DFT results

[LAK with a full core hole on r2SCAN geometries] amorphous In-Ga-Zn-O (In:Ga:Zn = 1:3:6), hydroxyl's O at interstitial H (charge +1) (remark: such values missed their lab check; a learned potential made the glass; some sites aren't minima in HSE06; some sites include a lasting rearrangement of the glass): shift of the onset of the O K-edge absorption (relative to the same atom without the defect, mean over 31 sites) = 1.85 eV, shift of the onset of the O K-edge absorption (relative to the same atom without the defect, lowest of 31 sites) = 0.60 eV, shift of the onset of the O K-edge absorption (relative to the same atom without the defect, highest of 31 sites) = 2.36 eV, scatter (1σ) of the shift of the onset of the O K-edge absorption (over 31 sites) = 0.40 eV, shift of the onset of the O K-edge absorption (relative to the same atom without the defect, mean over the 7 sites where it's bonded to 1 Ga and 1 Zn) = 1.64 eV, shift of the onset of the O K-edge absorption (relative to the same atom without the defect, mean over the 3 sites where it's bonded to 1 Ga and 2 Zn) = 1.79 eV
[r2SCAN with a full core hole] amorphous Ga-Zn oxide (Ga:Zn = 2:1), O atom (neighbours Ga at 1.83 Å (which has 4 O), Ga at 1.93 Å (4 O), Ga at 2.11 Å (5 O); 1.51 Å from the defect) at an O vacancy (charge +2; the missing O was bonded to 3 Ga; nearest metals Ga at 1.9 Å, Ga at 1.9 Å, Ga at 2.1 Å, Ga at 3.2 Å and Zn at 3.5 Å) (remark: such values missed their lab check; a learned potential made the glass; includes a lasting rearrangement of the glass): shift of the onset of the O K-edge absorption (relative to the same atom without the defect) = 0.08 eV, shift of the centroid of the O K-edge absorption (relative to the same atom without the defect) = -0.96 eV
[r2SCAN with a full core hole] amorphous In-Ga-O with In:Ga = 2:1, O atom (neighbours Ga at 1.80 Å (which has 4 O), Ga at 1.81 Å (4 O); 1.99 Å from the defect) at an O vacancy (charge 0; the missing O was bonded to 2 In and 1 Ga; nearest metals In at 1.7 Å, In at 1.7 Å, Ga at 2.6 Å, Ga at 3.1 Å and Ga at 3.3 Å) (remark: such values missed their lab check; a learned potential made the glass; it may ionize in a larger cell): shift of the onset of the O K-edge absorption (relative to the same atom without the defect) = -0.75 eV, shift of the centroid of the O K-edge absorption (relative to the same atom without the defect) = 0.05 eV
[LAK with a full core hole on r2SCAN geometries] amorphous In-Ga-O with In:Ga = 1:1, O atom (neighbours Ga at 1.86 Å (which has 5 O), In at 2.07 Å (4 O), In at 2.16 Å (5 O); 2.78 Å from the defect) at an O vacancy (charge 0; the missing O was bonded to 3 In and 1 Ga; nearest metals Ga at 1.6 Å, In at 2.1 Å, In at 2.3 Å, In at 2.6 Å and In at 3.2 Å) (remark: such values missed their lab check; a learned potential made the glass): shift of the onset of the O K-edge absorption (relative to the same atom without the defect) = -0.06 eV, shift of the centroid of the O K-edge absorption (relative to the same atom without the defect) = -0.12 eV
[r2SCAN with a full core hole] a-InGaZnO4 (low density, 5.53 g/cc), O atom (neighbours Ga at 1.84 Å (which has 4 O), In at 2.10 Å (4 O), In at 2.14 Å (4 O); 3.48 Å from the defect) at an O vacancy (charge 0; the missing O was bonded to 3 In and 1 Zn; nearest metals In at 1.7 Å, Zn at 2.0 Å, In at 2.5 Å, In at 2.9 Å and In at 2.9 Å) (remark: such values missed their lab check; a learned potential made the glass): shift of the onset of the O K-edge absorption (relative to the same atom without the defect) = -0.07 eV, shift of the centroid of the O K-edge absorption (relative to the same atom without the defect) = 0.10 eV
[r2SCAN with half a core hole] amorphous In-Ga-Zn-O (In:Ga:Zn = 2:1:3), O atom (neighbours Ga at 1.92 Å (which has 5 O), Zn at 1.98 Å (5 O), Zn at 1.98 Å (4 O), Ga at 2.14 Å (4 O); 2.7 Å from the defect) at an O vacancy (charge 0; the missing O was bonded to 1 In, 1 Ga and 2 Zn; nearest metals Ga at 1.7 Å, In at 1.9 Å, Zn at 2.0 Å, Zn at 2.6 Å and Ga at 2.8 Å) (remark: such values missed their lab check; a learned potential made the glass; it may ionize in a larger cell): shift of the onset of the O K-edge absorption (relative to the same atom without the defect) = -0.04 eV, shift of the centroid of the O K-edge absorption (relative to the same atom without the defect) = 0.03 eV
[r2SCAN with a full core hole] amorphous In-Ga-Zn-O (In:Ga:Zn = 1:4:1), O atom (neighbours Ga at 1.79 Å (which has 4 O), Ga at 1.84 Å (4 O), Ga at 1.93 Å (5 O); 2.23 Å from the defect) at an O vacancy (charge +2; the missing O was bonded to 3 Ga; nearest metals Ga at 2.4 Å, Ga at 2.7 Å, Ga at 2.9 Å, Ga at 3.3 Å and Ga at 3.5 Å) (remark: such values missed their lab check; a learned potential made the glass): shift of the onset of the O K-edge absorption (relative to the same atom without the defect) = 0.41 eV, shift of the centroid of the O K-edge absorption (relative to the same atom without the defect) = 0.15 eV
[r2SCAN with half a core hole] amorphous In-Zn-O with In:Zn = 1:2, O atom (neighbours Zn at 1.94 Å (which has 4 O), Zn at 2.03 Å (3 O), In at 2.11 Å (5 O), Zn at 2.22 Å (5 O); 3.25 Å from the defect) at an O vacancy (charge 0; the missing O was bonded to 3 In and 2 Zn; nearest metals Zn at 1.6 Å, In at 1.9 Å, In at 2.4 Å, Zn at 2.4 Å and In at 2.7 Å) (remark: such values missed their lab check; a learned potential made the glass; includes a lasting rearrangement of the glass): shift of the onset of the O K-edge absorption (relative to the same atom without the defect) = -0.73 eV, shift of the centroid of the O K-edge absorption (relative to the same atom without the defect) = 0.10 eV